Task: estimate the r2SCAN+SOC result for kesterite BeCu2SnSe4.
Answer: hole mass (harmonic mean over directions) 0.215 m_e

Q: What does PBEsol give for SrZn2F6 (C2/m) (remark: doubtful)?
A: The hole mass (harmonic mean over directions) is 5.269 m_e.

Q: What does mBJ give for ordered In0.25Al0.75P0.5Sb0.5 (Cmm2)?
A: The hole mass (harmonic mean over directions) is 0.278 m_e.

Q: What does PBEsol give for ordered FrMg0.5Zn0.5I3 (P-3m1)?
A: The hole mass (harmonic mean over directions) is 0.884 m_e, the shear modulus (Hill average) is 4.44 GPa, the Young's modulus (Hill average) is 11.94 GPa, the highest zone-centre vibration of the computed cell is 233.4 cm⁻¹, the energy of mixing from FrMgI3 and FrZnI3 in the P63/mmc structure is -0.243 meV/atom and the Poisson's ratio (Hill average) is 0.344.

Task: estimate the LAK result for ScAg3As2O8 (C2/m) (remark: doubtful).
Answer: hole mass (harmonic mean over directions) 4.051 m_e

Q: What does PBEsol give for ordered Mg0.5Hg0.25Zn0.25Te0.5S0.5 (Fmm2) (remark: doubtful)?
A: The hole mass (harmonic mean over directions) is 0.274 m_e.

Q: What does MS1 give for SrLaAuS3 (Cmcm)?
A: The hole mass (harmonic mean over directions) is 0.680 m_e.

Q: What does optB88-vdW give for RbLi2CuS2 (I4/mmm)?
A: The hole mass (harmonic mean over directions) is 1.174 m_e.

Task: estimate the PBEsol result for Na2LiGaI4 (I4/mmm).
Answer: hole mass (harmonic mean over directions) 0.268 m_e, shear modulus (Hill average) 10.16 GPa, Young's modulus (Hill average) 25.90 GPa, elastic constant C11 42.29 GPa, elastic constant C12 6.04 GPa and elastic constant C13 8.10 GPa

Q: What does PBEsol give for ZnGa2Se3S (Cm)?
A: The hole mass (harmonic mean over directions) is 0.290 m_e, the shear modulus (Hill average) is 27.06 GPa, the Young's modulus (Hill average) is 67.88 GPa, the highest zone-centre vibration of the computed cell is 320.4 cm⁻¹, the energy of mixing from ZnGa2Se4 and ZnGa2S4 in the I-42m structure is 4.010 meV/atom and the Poisson's ratio (Hill average) is 0.254.

Q: What does r2SCAN+D4 give for CsBaCO3F (P-6m2) (remark: doubtful)?
A: The hole mass (harmonic mean over directions) is 4.977 m_e.

Q: What does PBEsol give for MgHg2ZnTe4 (Pmm2)?
A: The hole mass (harmonic mean over directions) is 0.085 m_e, the shear modulus (Hill average) is 14.98 GPa, the Young's modulus (Hill average) is 40.15 GPa, the Poisson's ratio (Hill average) is 0.340 and the longitudinal speed of sound in a polycrystal is 3.108 km/s.

Task: estimate the MS0 result for ordered Mg0.6Zn0.4O (C2/m) (remark: doubtful).
Answer: hole mass (harmonic mean over directions) 0.996 m_e

Task: estimate the vdW-DF result for HfPt2S3Se3 (P3m1).
Answer: hole mass (harmonic mean over directions) 0.281 m_e

Q: What does r2SCAN give for NaBaAs (P4/nmm)?
A: The hole mass (harmonic mean over directions) is 0.376 m_e.

Q: What does LDA give for scandium orthovanadate (P2/c)?
A: The hole mass (harmonic mean over directions) is 1.297 m_e and the energy relative to the I41/a structure is 10.27 meV/atom.

Task: estimate the r2SCAN result for ordered In0.4Ga0.2Al0.4Sb (Imm2).
Answer: hole mass (harmonic mean over directions) 0.114 m_e

Task: estimate the r2SCAN result for InAlBP3 (Cm).
Answer: hole mass (harmonic mean over directions) 0.290 m_e

Q: What does r2SCAN+rVV10 give for Sr2Mg4BiSb3 (Amm2) (remark: doubtful)?
A: The hole mass (harmonic mean over directions) is 0.317 m_e.

Task: estimate the LDA result for ordered MgSn0.5Si0.5O3 (R3).
Answer: hole mass (harmonic mean over directions) 2.030 m_e, shear modulus (Hill average) 103.1 GPa, Young's modulus (Hill average) 259.9 GPa, highest zone-centre vibration of the computed cell 711.2 cm⁻¹, energy of mixing from MgSiO3 and MgSnO3 in the R-3 structure 29.02 meV/atom and Poisson's ratio (Hill average) 0.260

Q: What does r2SCAN give for Mg2LaNbO6 (I4/m) (remark: doubtful)?
A: The hole mass (harmonic mean over directions) is 1.386 m_e.

Task: estimate the SCAN+rVV10 result for CaMg2S3 (Immm).
Answer: hole mass (harmonic mean over directions) 0.564 m_e

Q: What does LDA give for HfSi2GeO8 (Cmmm)?
A: The hole mass (harmonic mean over directions) is 1.541 m_e.

Task: estimate the PBEsol result for KGaSi (P63/mmc) (remark: doubtful: the gap is so narrow that the bands may be inverted).
Answer: hole mass (harmonic mean over directions) 0.146 m_e

Q: What does OFR2 give for Ge2Sb2S2Te3 (R3m)?
A: The hole mass (harmonic mean over directions) is 0.348 m_e.

Task: estimate the r2SCAN+D3(BJ)-ATM result for Sc3In3GaN7 (R3m).
Answer: hole mass (harmonic mean over directions) 0.495 m_e

Task: estimate the PBEsol result for Ra4AsP3H4 (R3m).
Answer: hole mass (harmonic mean over directions) 0.286 m_e, shear modulus (Hill average) 16.39 GPa, Young's modulus (Hill average) 41.93 GPa, elastic constant C11 60.57 GPa, elastic constant C12 22.79 GPa and elastic constant C13 21.84 GPa

Q: What does LDA give for ordered K0.5Rb1.5BrClF2 (Amm2)?
A: The hole mass (harmonic mean over directions) is 2.554 m_e.

Q: What does PBEsol give for RbZnAs (P-6m2) (remark: doubtful: the gap is so narrow that the bands may be inverted)?
A: The hole mass (harmonic mean over directions) is 0.152 m_e.

Task: estimate the r2SCAN+SOC result for Sr3Cu2Mg2P4 (P-3m1).
Answer: hole mass (harmonic mean over directions) 0.243 m_e

Q: What does HSE06 give for K2CaZnF6 (Fm-3m) (remark: doubtful)?
A: The hole mass (harmonic mean over directions) is 1.800 m_e.

Q: What does r2SCAN give for Mg5HgO6 (C2/m)?
A: The hole mass (harmonic mean over directions) is 1.179 m_e.